Computed values

free-standing (100) slab of polar orthorhombic (Pca21) HfO₂ with 6 cation layers, polar c axis, 1 × (3 O → 2 N) per 25 Å² cell on each surface | LDA on r2SCAN+rVV10 geometries (remark: not checked against measurements; the bare film is only metastable) | energy change from the bare film (per 3 O replaced by 2 N, taking up NH3 and giving off H2O, negative if favorable): 5.157 eV